## PbSr4Te3Se2 (space group #8)
r2SCAN+SOC results
remark: doubtful: it includes the strain energy of another functional's geometry
alloy formation enthalpy from the I4/m parent compounds Sr4PbSe5 and Sr4PbTe5: 18.69 meV/atom

## Sr4PbTe4Se (space group Cm)
rev-vdW-DF2 results
remark: doubtful: it includes the strain energy of another functional's geometry
alloy formation enthalpy from the I4/m parent compounds Sr4PbSe5 and Sr4PbTe5: 11.57 meV/atom